compound	system	method	remark	result
short-circuited Ru(0001)/Pca2_1-ZrO2(111)/Ru(0001) heterostructure	6 cation planes thick, hcp Ru strained to fit the film, abrupt single-domain model, polarization counted from cubic fluorite, with 1 O removed for each outermost cation at its top interface, at the top electrode	PBEsol on r2SCAN+rVV10 geometries	the same calculation in r2SCAN+rVV10 missed its lab check; includes any change in the interface's bonding	electron barrier change ΔΦn upon polarization switching (away from the electrode minus toward it) 0.18 eV
short-circuited Nb(110)/Pca2_1-Hf0.5Zr0.5O2(001)/Nb(110) heterostructure	single-domain cation-ordered film of 8 cation layers, sharp interfaces, bcc Nb electrodes strained to the film lattice, P relative to cubic fluorite	RPBE on r2SCAN+rVV10 geometries	the same calculation in r2SCAN+rVV10 missed its lab check; includes any change in the interface's bonding	electron barrier change ΔΦn upon polarization switching (away from the electrode minus toward it) 0.02 eV
short-circuited Ru(0001)/Pca2_1-Hf0.5Zr0.5O2(111)/Ru(0001) heterostructure	6 cation planes thick, ordered alloy, hcp Ru strained to fit the film, abrupt single-domain model, polarization counted from cubic fluorite, with Zn in place of all the outermost cations and 1 O removed for each outermost cation at its top interface, at the top electrode	LDA on r2SCAN+rVV10 geometries	the same calculation in r2SCAN+rVV10 missed its lab check; includes any change in the interface's bonding	electron barrier change ΔΦn upon polarization switching (away from the electrode minus toward it) 0.31 eV
a shorted capacitor of polar (Pca21) HfO2 (111) between Ru(0001) electrodes	6 cation planes thick, hcp Ru strained to fit the film, abrupt single-domain model, polarization counted from cubic fluorite, with 1/2 H added for each outermost cation at its top interface, at the bottom electrode	LDA on r2SCAN+rVV10 geometries	the same calculation in r2SCAN+rVV10 missed its lab check; includes any change in the interface's bonding	electron barrier change ΔΦn upon polarization switching (away from the electrode minus toward it) -0.21 eV
(001)-oriented polar orthorhombic HfO2 film (space group Pca2_1) between two short-circuited RhAl(110) electrodes	monodomain ferroelectric 8 cation layers thick, CsCl-phase RhAl strained to be commensurate with it, sharp interfaces, zero of polarization at cubic fluorite	TASK on r2SCAN+rVV10 geometries	the same calculation in r2SCAN+rVV10 missed its lab check; includes any change in the interface's bonding	electron barrier change ΔΦn upon polarization switching (away from the electrode minus toward it) -0.70 eV
short-circuited Mo(110)/Pca2_1-Hf0.5Zr0.5O2(001)/Mo(110) heterostructure	8 cation planes thick, ordered alloy, bcc Mo strained to fit the film, abrupt single-domain model, polarization counted from cubic fluorite, with Mg in place of all the outermost cations and 1 O removed for each outermost cation at its top interface, at the top electrode	PBEsol on r2SCAN+rVV10 geometries	the same calculation in r2SCAN+rVV10 missed its lab check; includes any change in the interface's bonding	electron barrier change ΔΦn upon polarization switching (away from the electrode minus toward it) 0.15 eV
Rh(111)/Pca2_1-Hf0.5Zr0.5O2(111)/Rh(111) junction in short circuit	6 cation planes thick, ordered alloy, fcc Rh strained to fit the film, abrupt single-domain model, polarization counted from cubic fluorite, with 1/2 O removed and 1/2 N added for each outermost cation at its top interface, at the bottom electrode	LDA on r2SCAN+rVV10 geometries	the same calculation in r2SCAN+rVV10 missed its lab check; includes any change in the interface's bonding	electron barrier change ΔΦn upon polarization switching (away from the electrode minus toward it) -0.16 eV
IrO2/o-Hf0.5Zr0.5O2/IrO2 stack in short circuit ((001)-oriented Pca2_1 film, O-terminated (100) electrodes)	8 cation planes thick, ordered alloy, rutile IrO2 strained to fit the film, abrupt single-domain model, polarization counted from cubic fluorite, with 1/2 O added and 1/2 H added for each outermost cation at its top interface, at the top electrode	r2SCAN+rVV10	this method missed its lab check; sensitive to spin; includes any change in the interface's bonding	electron barrier change ΔΦn upon polarization switching (away from the electrode minus toward it) 0.08 eV; effective charge-screening length l_eff 0.008 Å